Simulation summary

compound, space group, system, method, remark, result
V2AlC, P63/mmc, "interstitial boron, lowest-energy site, B coordinated by 3 Al and 3 V", r²SCAN, -, B Bader charge -2.64 e; Bader atomic volume of boron 17.7 Å^3
interstitially incorporated B in amorphous Ta40W35Si25, -, "initial guess: largest voids, structure relaxed, mean across sites", r²SCAN, a learned potential made the glass, "atoms-in-molecules (AIM) charge on B at the saddle of the easiest diffusion jump -1.41 e; B Bader volume in the transition state for the lowest-barrier migration hop 11.6 Å^3; magnetic moment of B at the saddle point of the lowest-barrier hop 0 μB; NN distance of B (saddle point, lowest-barrier hop) 2.05 Å"